Computed values

crystal	case	theory	ΔHf of the defect at EF = E_VBM + Eg/2 in its most favorable growth limit [eV]
ZB indium phosphide	Ag_i defect	the study of a defect (r2SCAN, against HSE06's band edges)	1.26